Simulation summary

* B1 lanthanum monoselenide: r2SCAN mean density of states in a window of roughly ±0.2 eV centred on EF 0.608 states/eV per atom, Fermi velocity averaged over the Fermi surface 6.815 10⁵ m/s, Hill shear modulus 34.21 GPa, E_VRH 88.77 GPa, elastic stiffness constant C11 178.3 GPa, elastic stiffness constant C12 20.34 GPa